Simulation summary

MgGaAl₁₄ (Amm2) by r2SCAN → plasma frequency 9.25 eV, rms electron group velocity at EF 11.9 ×10⁵ m/s, resistivity–mean free path product (ρλ) 7.24 ×10⁻¹⁶ Ω m², minimum plasma frequency 8.90 eV, largest intraband plasma frequency 9.77 eV, ρλ product along the best axis 6.69 ×10⁻¹⁶ Ω m²
Ca₂RhIr₄B₄ (Fmmm) by r2SCAN → plasma frequency 3.36 eV, rms electron group velocity at EF 3.89 ×10⁵ m/s, resistivity–mean free path product (ρλ) 19.5 ×10⁻¹⁶ Ω m², minimum plasma frequency 3.03 eV, largest intraband plasma frequency 3.68 eV, ρλ product along the best axis 17.2 ×10⁻¹⁶ Ω m²
Y₄PtSn₈ (Pmm2) by r2SCAN → plasma frequency 3.74 eV, rms electron group velocity at EF 6.36 ×10⁵ m/s, resistivity–mean free path product (ρλ) 23.9 ×10⁻¹⁶ Ω m², minimum plasma frequency 2.13 eV, largest intraband plasma frequency 4.59 eV, ρλ product along the best axis 16.5 ×10⁻¹⁶ Ω m²
Dy4RhCd (F-43m) by r2SCAN → plasma frequency 1.67 eV, rms electron group velocity at EF 1.94 ×10⁵ m/s, resistivity–mean free path product (ρλ) 37.1 ×10⁻¹⁶ Ω m²
ZrPdPtZn (I-4m2) by r2SCAN → plasma frequency 2.40 eV, rms electron group velocity at EF 3.63 ×10⁵ m/s, resistivity–mean free path product (ρλ) 35.8 ×10⁻¹⁶ Ω m², minimum plasma frequency 1.48 eV, largest intraband plasma frequency 2.74 eV, ρλ product along the best axis 29.2 ×10⁻¹⁶ Ω m²
Ba₃Ag₄Al₂ (C2/m) by r2SCAN → plasma frequency 2.60 eV, rms electron group velocity at EF 3.89 ×10⁵ m/s, resistivity–mean free path product (ρλ) 31.2 ×10⁻¹⁶ Ω m², minimum plasma frequency 2.02 eV, largest intraband plasma frequency 2.91 eV, ρλ product along the best axis 26.3 ×10⁻¹⁶ Ω m²
Ta5Rh (Cmmm) by r2SCAN → plasma frequency 5.08 eV, rms electron group velocity at EF 5.12 ×10⁵ m/s, resistivity–mean free path product (ρλ) 10.7 ×10⁻¹⁶ Ω m², minimum plasma frequency 3.91 eV, largest intraband plasma frequency 5.90 eV, ρλ product along the best axis 8.00 ×10⁻¹⁶ Ω m²
La₃Pd₂Ga₉ (Immm) by r2SCAN → plasma frequency 2.87 eV, rms electron group velocity at EF 4.77 ×10⁵ m/s, resistivity–mean free path product (ρλ) 30.1 ×10⁻¹⁶ Ω m², minimum plasma frequency 2.64 eV, largest intraband plasma frequency 3.27 eV, ρλ product along the best axis 23.8 ×10⁻¹⁶ Ω m²
Sc₆CoIn₂ (P6̄2m) by r2SCAN → plasma frequency 2.64 eV, rms electron group velocity at EF 3.33 ×10⁵ m/s, resistivity–mean free path product (ρλ) 26.6 ×10⁻¹⁶ Ω m², minimum plasma frequency 1.58 eV, largest intraband plasma frequency 3.99 eV, ρλ product along the best axis 12.9 ×10⁻¹⁶ Ω m²
CrRhO₄ (Cmmm) by r2SCAN+U → plasma frequency 2.24 eV, rms electron group velocity at EF 3.17 ×10⁵ m/s, resistivity–mean free path product (ρλ) 32.5 ×10⁻¹⁶ Ω m², minimum plasma frequency 2.16 eV, largest intraband plasma frequency 2.40 eV, ρλ product along the best axis 30.4 ×10⁻¹⁶ Ω m²
Mg₂ZnIn (P4/mmm) by r2SCAN → plasma frequency 9.37 eV, rms electron group velocity at EF 13.8 ×10⁵ m/s, resistivity–mean free path product (ρλ) 8.13 ×10⁻¹⁶ Ω m², minimum plasma frequency 9.08 eV, largest intraband plasma frequency 9.93 eV, ρλ product along the best axis 7.09 ×10⁻¹⁶ Ω m²
Zr₆CoAl₂ (P6̄2m) by r2SCAN → plasma frequency 3.54 eV, rms electron group velocity at EF 3.10 ×10⁵ m/s, resistivity–mean free path product (ρλ) 14.0 ×10⁻¹⁶ Ω m², minimum plasma frequency 2.11 eV, largest intraband plasma frequency 5.36 eV, ρλ product along the best axis 7.36 ×10⁻¹⁶ Ω m²
SrPdSi (P2₁3) by r2SCAN → plasma frequency 2.58 eV, rms electron group velocity at EF 5.50 ×10⁵ m/s, resistivity–mean free path product (ρλ) 41.1 ×10⁻¹⁶ Ω m²
Y₆AuSe₅ (C2/m) by r2SCAN → plasma frequency 2.32 eV, rms electron group velocity at EF 4.05 ×10⁵ m/s, resistivity–mean free path product (ρλ) 39.1 ×10⁻¹⁶ Ω m², minimum plasma frequency 2.20 eV, largest intraband plasma frequency 2.42 eV, ρλ product along the best axis 36.5 ×10⁻¹⁶ Ω m²
NaZn₃(CO₃)₄ (R32) by r2SCAN → plasma frequency 1.29 eV, rms electron group velocity at EF 1.56 ×10⁵ m/s, resistivity–mean free path product (ρλ) 48.0 ×10⁻¹⁶ Ω m², minimum plasma frequency 0.78 eV, largest intraband plasma frequency 1.47 eV, ρλ product along the best axis 37.6 ×10⁻¹⁶ Ω m²
TaNi₁₄Zn (P4/mmm) by r2SCAN → plasma frequency 3.33 eV, rms electron group velocity at EF 2.24 ×10⁵ m/s, resistivity–mean free path product (ρλ) 13.8 ×10⁻¹⁶ Ω m², minimum plasma frequency 2.71 eV, largest intraband plasma frequency 3.61 eV, ρλ product along the best axis 12.6 ×10⁻¹⁶ Ω m²
Ba4ZnNb3O12 (Im-3m) by r2SCAN → plasma frequency 1.60 eV, rms electron group velocity at EF 2.36 ×10⁵ m/s, resistivity–mean free path product (ρλ) 46.7 ×10⁻¹⁶ Ω m², transport spin polarisation 95 %
CaNi₄Ga₂ (P4₂/mnm) by r2SCAN → plasma frequency 4.19 eV, rms electron group velocity at EF 4.10 ×10⁵ m/s, resistivity–mean free path product (ρλ) 12.0 ×10⁻¹⁶ Ω m², minimum plasma frequency 3.19 eV, largest intraband plasma frequency 5.69 eV, ρλ product along the best axis 6.64 ×10⁻¹⁶ Ω m²
GdNi₄B (P6/mmm) by r2SCAN → plasma frequency 3.51 eV, rms electron group velocity at EF 4.01 ×10⁵ m/s, resistivity–mean free path product (ρλ) 16.8 ×10⁻¹⁶ Ω m², minimum plasma frequency 2.68 eV, largest intraband plasma frequency 4.75 eV, ρλ product along the best axis 9.52 ×10⁻¹⁶ Ω m²
TiVRh (Cmmm) by r2SCAN → plasma frequency 3.47 eV, rms electron group velocity at EF 3.59 ×10⁵ m/s, resistivity–mean free path product (ρλ) 16.2 ×10⁻¹⁶ Ω m², minimum plasma frequency 2.35 eV, largest intraband plasma frequency 4.08 eV, ρλ product along the best axis 11.0 ×10⁻¹⁶ Ω m²
Sr₃Au₄Al₄ (Immm) by r2SCAN → plasma frequency 3.90 eV, rms electron group velocity at EF 5.75 ×10⁵ m/s, resistivity–mean free path product (ρλ) 20.8 ×10⁻¹⁶ Ω m², minimum plasma frequency 3.62 eV, largest intraband plasma frequency 4.12 eV, ρλ product along the best axis 19.0 ×10⁻¹⁶ Ω m²
TiCrMnIr (F4̄3m) by r2SCAN → plasma frequency 0.62 eV, rms electron group velocity at EF 2.76 ×10⁵ m/s, resistivity–mean free path product (ρλ) 390 ×10⁻¹⁶ Ω m², transport spin polarisation -99 %
Ba₂CuAuP₂ (P6̄m2) by r2SCAN+rVV10 → plasma frequency 1.72 eV, rms electron group velocity at EF 4.65 ×10⁵ m/s, resistivity–mean free path product (ρλ) 81.2 ×10⁻¹⁶ Ω m², minimum plasma frequency 0.97 eV, largest intraband plasma frequency 1.99 eV, ρλ product along the best axis 63.6 ×10⁻¹⁶ Ω m²
Pd₈In₂Se (Immm) by r2SCAN → plasma frequency 3.99 eV, rms electron group velocity at EF 5.00 ×10⁵ m/s, resistivity–mean free path product (ρλ) 16.3 ×10⁻¹⁶ Ω m², minimum plasma frequency 3.32 eV, largest intraband plasma frequency 4.80 eV, ρλ product along the best axis 10.8 ×10⁻¹⁶ Ω m²
Zr4TiBi (C2/c) by r2SCAN → plasma frequency 1.90 eV, rms electron group velocity at EF 1.79 ×10⁵ m/s, resistivity–mean free path product (ρλ) 26.3 ×10⁻¹⁶ Ω m², minimum plasma frequency 1.43 eV, largest intraband plasma frequency 2.21 eV, ρλ product along the best axis 19.9 ×10⁻¹⁶ Ω m²
Au₃In₂Ga (C2/c) by r2SCAN → plasma frequency 7.06 eV, rms electron group velocity at EF 10.3 ×10⁵ m/s, resistivity–mean free path product (ρλ) 10.9 ×10⁻¹⁶ Ω m², minimum plasma frequency 6.89 eV, largest intraband plasma frequency 7.36 eV, ρλ product along the best axis 10.3 ×10⁻¹⁶ Ω m²
Sr2AgO2F2 (I4/mmm) by r2SCAN → plasma frequency 3.40 eV, rms electron group velocity at EF 9.40 ×10⁵ m/s, resistivity–mean free path product (ρλ) 39.9 ×10⁻¹⁶ Ω m², minimum plasma frequency 0.00 eV, largest intraband plasma frequency 4.16 eV, ρλ product along the best axis 26.6 ×10⁻¹⁶ Ω m²
LaTi2Ga4 (I4/mmm) by r2SCAN → plasma frequency 2.45 eV, rms electron group velocity at EF 2.63 ×10⁵ m/s, resistivity–mean free path product (ρλ) 24.8 ×10⁻¹⁶ Ω m², minimum plasma frequency 2.32 eV, largest intraband plasma frequency 2.70 eV, ρλ product along the best axis 22.2 ×10⁻¹⁶ Ω m²
TaNbRhCu (Pmmm) by r2SCAN → plasma frequency 6.21 eV, rms electron group velocity at EF 5.61 ×10⁵ m/s, resistivity–mean free path product (ρλ) 7.68 ×10⁻¹⁶ Ω m², minimum plasma frequency 5.95 eV, largest intraband plasma frequency 6.44 eV, ρλ product along the best axis 7.03 ×10⁻¹⁶ Ω m²
SrMgAl₂ (Cmcm) by r2SCAN → plasma frequency 3.66 eV, rms electron group velocity at EF 5.75 ×10⁵ m/s, resistivity–mean free path product (ρλ) 22.1 ×10⁻¹⁶ Ω m², minimum plasma frequency 3.45 eV, largest intraband plasma frequency 3.81 eV, ρλ product along the best axis 21.1 ×10⁻¹⁶ Ω m²
γ-MgAgSb by r2SCAN+rVV10 → plasma frequency 2.52 eV, rms electron group velocity at EF 6.68 ×10⁵ m/s, resistivity–mean free path product (ρλ) 52.7 ×10⁻¹⁶ Ω m²
NiRhCu (P21/m) by r2SCAN → plasma frequency 5.14 eV, rms electron group velocity at EF 3.75 ×10⁵ m/s, resistivity–mean free path product (ρλ) 8.08 ×10⁻¹⁶ Ω m², minimum plasma frequency 4.64 eV, largest intraband plasma frequency 5.72 eV, ρλ product along the best axis 6.89 ×10⁻¹⁶ Ω m²